Computed values

Q: What does DFT-r2SCAN give for intermetallic PtPd2 [No. 164]?
A: The unit-cell parameter a is 2.761 Å, the cell length c is 6.816 Å, the density ρ is 15.05 g/cm3 and the average distance from each atom to its closest neighbor is 2.757 Å.

Task: estimate the DFT-HSE06 result for the calcium magnesium nitride Ca2MgN2 [No. 12] (-0.5% (001) biaxial strain).
Answer: theoretical band gap Eg 1.17 eV

Task: estimate the DFT-HSE06 result for Cd5HgS4Se2 [No. 164] (remark: doubtful).
Answer: theoretical band gap Eg 0.21 eV

Q: What does PET-MAD-S 1.6 (machine-learned potential) give for In4Al3P6As [Cm]?
A: The mean atomic volume is 23.7 Å³/atom.

Task: estimate the GFN1-xTB (tight binding) result for TiPd7 [Fm-3m] (-1.5% biaxial strain in the (001) plane).
Answer: mean atomic volume 15.4 Å³/atom

Task: estimate the DFT-PBEsol result for KLiNaS4V [No. 82] (in the unit cell of KNaLiVSe4) (remark: without LO-TO splitting).
Answer: highest Γ-point phonon frequency 450 cm^-1

Task: estimate the PET-OMAD-S (machine-learned potential) result for ordered Ge0.5Si0.5SSe [No. 5] (remark: without LO-TO splitting).
Answer: highest Γ-point phonon frequency 510 cm^-1

Q: What does DFT-r2SCAN give for the cesium rubidium beryllium phosphide Cs2Rb2BeP2 [No. 166]?
A: The total (electronic + ionic) dielectric constant is 8.6.

Q: What does DFT-PBEsol give for the barium lutetium oxide Ba2Lu2O5 [No. 123]?
A: The lowest q = 0 optical phonon frequency ν_opt (minus sign if imaginary) is -34.33 cm^-1, the mean electronic dielectric constant ε∞ is 4.445, the mean long-wavelength refractive index is 2.108 and the optical birefringence (extraordinary minus ordinary) is 0.033.

Q: What does DFT-PBEsol give for Ca2ZnTe2S [Immm] (remark: without LO-TO splitting)?
A: The highest Γ-point phonon frequency is 261 cm^-1.

Q: What does HSE12 give for Sc2SSe2 [Immm] (at 2 GPa)?
A: The theoretical band gap Eg is 1.40 eV.

Task: estimate the DFT-HSE06 result for O4TeZn [No. 13].
Answer: unit-cell parameter a 4.721 Å, lattice constant b 5.676 Å, cell length c 5.037 Å, density ρ 6.343 g/cm3, average distance from each atom to its closest neighbor 1.907 Å and lattice angle β of the conventional cell 94.67 degrees